DFT results

Compound	System	Functional	Remark	Classical barrier to electron trapping by the defect in charge state 0, from configuration-coordinate curves [eV]	Marcus electron-capture barrier, q = 0 [eV]
rutile TiO₂	Os-for-Ti substitution (Os_Ti), M_tot = 2 μ_B at q = 0, M_tot = 1 μ_B at q = -1	r2SCAN	depends on the cell's size; from an extrapolated curve; such barriers missed their lab check, and real ones can be far lower	0.02	0.03